First-principles data

1. HgCo₂Cl₆ [C2/c, no. 15]: r2SCAN+U+rVV10 average Bader volume per Hg atom 21.4 Å^3, average Bader volume per Co atom 12.8 Å^3, average Bader volume per Cl atom 29.7 Å^3
2. Suzuki phase Na₆MnCl₈: r2SCAN+U average Bader volume per Na atom 9.2 Å^3, average Bader volume per Mn atom 11.4 Å^3, average Bader volume per Cl atom 34.4 Å^3
3. CaMg₇Si₈O₂₄ [P1, no. 1]: r²SCAN average Bader volume per Ca atom 11.2 Å^3, average Bader volume per Mg atom 4.8 Å^3, average Bader volume per Si atom 2.8 Å^3, average Bader volume per O atom 15.0 Å^3
4. Ca₂Ni₄Ge₃P [P4mm, no. 99]: r²SCAN average Bader volume per Ca atom 12.9 Å^3, average Bader volume per Ni atom 13.9 Å^3, average Bader volume per Ge atom 19.2 Å^3, average Bader volume per P atom 19.0 Å^3
5. C₁₆H₁₇NO₄S₂ [P1̄, no. 2]: r2SCAN+rVV10 average Bader volume per C atom 8.7 Å^3, average Bader volume per H atom 6.1 Å^3, average Bader volume per O atom 14.8 Å^3, average Bader volume per N atom 11.2 Å^3, average Bader volume per S atom 28.1 Å^3
6. InCr₅Se₈ [Cm, no. 8]: r²SCAN average Bader volume per In atom 31.0 Å^3, average Bader volume per Cr atom 10.7 Å^3, average Bader volume per Se atom 27.6 Å^3
7. CoSn(SO4)2 [P-1]: r2SCAN+U average Bader volume per Co atom 9.2 Å^3, average Bader volume per Sn atom 20.2 Å^3, average Bader volume per S atom 3.5 Å^3, average Bader volume per O atom 14.8 Å^3
8. Pb₂PtCl₆ [P2₁/c, no. 14]: r2SCAN+rVV10 average Bader volume per Pb atom 22.9 Å^3, average Bader volume per Pt atom 19.5 Å^3, average Bader volume per Cl atom 27.0 Å^3
9. CuGaSn [R3̄m, no. 166]: r²SCAN average Bader volume per Cu atom 15.3 Å^3, average Bader volume per Ga atom 17.9 Å^3, average Bader volume per Sn atom 23.7 Å^3
10. Mg₂Pd₃Al [Cmmm, no. 65]: r²SCAN average Bader volume per Mg atom 5.5 Å^3, average Bader volume per Pd atom 24.4 Å^3, average Bader volume per Al atom 7.2 Å^3
11. LaY₂Cu₂ [P4/mbm, no. 127]: r²SCAN average Bader volume per La atom 30.3 Å^3, average Bader volume per Y atom 19.3 Å^3, average Bader volume per Cu atom 26.6 Å^3
12. Ta2V4C3As3 [C2/c]: r²SCAN average Bader volume per Ta atom 12.0 Å^3, average Bader volume per V atom 8.9 Å^3, average Bader volume per C atom 11.6 Å^3, average Bader volume per As atom 19.2 Å^3
13. Sc2MgS [R-3m]: r²SCAN average Bader volume per Sc atom 14.9 Å^3, average Bader volume per Mg atom 32.3 Å^3, average Bader volume per S atom 23.9 Å^3
14. Co₃PdSb₈ [P2/m, no. 10]: r²SCAN average Bader volume per Co atom 13.5 Å^3, average Bader volume per Pd atom 19.3 Å^3, average Bader volume per Sb atom 24.1 Å^3
15. C₈H₁₆N₄S₂ [C2/c, no. 15]: r2SCAN+rVV10 average Bader volume per C atom 7.9 Å^3, average Bader volume per H atom 5.5 Å^3, average Bader volume per N atom 13.2 Å^3, average Bader volume per S atom 31.1 Å^3
16. KBaInSb₂ [C2/m, no. 12]: r2SCAN+rVV10 average Bader volume per K atom 25.6 Å^3, average Bader volume per Ba atom 32.9 Å^3, average Bader volume per In atom 28.6 Å^3, average Bader volume per Sb atom 55.0 Å^3
17. LuNiSi₂ [Cmcm, no. 63]: r²SCAN average Bader volume per Lu atom 14.0 Å^3, average Bader volume per Ni atom 14.8 Å^3, average Bader volume per Si atom 16.4 Å^3
18. Y₄P₂Te [R3̄m, no. 166]: r2SCAN+rVV10 average Bader volume per Y atom 21.2 Å^3, average Bader volume per P atom 31.8 Å^3, average Bader volume per Te atom 38.0 Å^3
19. Cs6H5Br [C2/m]: r2SCAN+rVV10 average Bader volume per Cs atom 42.6 Å^3, average Bader volume per H atom 21.5 Å^3, average Bader volume per Br atom 45.1 Å^3
20. Tl₄US₄ [C2/m, no. 12]: r2SCAN+rVV10 average Bader volume per Tl atom 30.1 Å^3, average Bader volume per U atom 19.8 Å^3, average Bader volume per S atom 27.5 Å^3
21. CaLa₂YSb₄ [P2/m, no. 10]: r2SCAN+rVV10 average Bader volume per Ca atom 14.9 Å^3, average Bader volume per La atom 24.2 Å^3, average Bader volume per Y atom 17.5 Å^3, average Bader volume per Sb atom 45.4 Å^3
22. Rb₃Ag₂HgF₉ [P3̄m1, no. 164]: r²SCAN average Bader volume per Rb atom 25.7 Å^3, average Bader volume per Ag atom 14.4 Å^3, average Bader volume per Hg atom 17.0 Å^3, average Bader volume per F atom 15.1 Å^3
23. TlAgNpS₃ [Cmcm, no. 63]: r²SCAN average Bader volume per Tl atom 30.2 Å^3, average Bader volume per Ag atom 19.2 Å^3, average Bader volume per Np atom 19.1 Å^3, average Bader volume per S atom 27.2 Å^3
24. U₂W₂C₃ [C2/m, no. 12]: r²SCAN average Bader volume per U atom 18.5 Å^3, average Bader volume per W atom 15.2 Å^3, average Bader volume per C atom 11.0 Å^3
25. Sr2InSbO6 [P21/c]: r²SCAN average Bader volume per Sr atom 16.1 Å^3, average Bader volume per In atom 11.1 Å^3, average Bader volume per Sb atom 8.7 Å^3, average Bader volume per O atom 13.6 Å^3
26. MoMnRuAl [F-43m]: r²SCAN average Bader volume per Mo atom 15.3 Å^3, average Bader volume per Mn atom 12.4 Å^3, average Bader volume per Ru atom 21.2 Å^3, average Bader volume per Al atom 7.5 Å^3
27. Sr₂Mg₃Au₄Al [P4̄m2, no. 115]: r²SCAN average Bader volume per Sr atom 20.3 Å^3, average Bader volume per Mg atom 7.1 Å^3, average Bader volume per Au atom 39.2 Å^3, average Bader volume per Al atom 12.8 Å^3
28. Cu₇V₆O₁₉ [P1̄, no. 2]: r2SCAN+U average Bader volume per Cu atom 11.6 Å^3, average Bader volume per V atom 6.5 Å^3, average Bader volume per O atom 11.7 Å^3
29. W₄Cr₉ [R3̄m, no. 166]: r²SCAN average Bader volume per W atom 17.0 Å^3, average Bader volume per Cr atom 11.2 Å^3
30. Na2AsS2 [C2/m]: r²SCAN average Bader volume per Na atom 10.5 Å^3, average Bader volume per As atom 21.9 Å^3, average Bader volume per S atom 38.6 Å^3
31. Sc₂MgPt₄Al [P4/mmm, no. 123]: r²SCAN average Bader volume per Sc atom 9.5 Å^3, average Bader volume per Mg atom 5.3 Å^3, average Bader volume per Pt atom 24.7 Å^3, average Bader volume per Al atom 7.0 Å^3
32. Ba₂AuAl₆Si₄ [R3̄m, no. 166]: r²SCAN average Bader volume per Ba atom 27.8 Å^3, average Bader volume per Au atom 38.5 Å^3, average Bader volume per Al atom 8.9 Å^3, average Bader volume per Si atom 37.3 Å^3